DFT results

LiMn$_2$Zn$_2$P$_3$ (P3m1) by r2SCAN+rVV10 -> volume 17.5 Å³/atom
Zn$_3$SnO$_2$N$_2$ (Pm) by DFT-r2SCAN -> volume 12.8 Å³/atom
Ti3Cd (Pm-3m) by DFT-r2SCAN -> density 5.82 g/cm³, energy above competing phases 74 meV/atom, cohesive energy 3.77 eV/atom, states at Fermi level 0.68 per eV per atom
CaIr$_4$Ga$_4$ (Imm2) by DFT-r2SCAN -> magnetic moment 0.00 μB/atom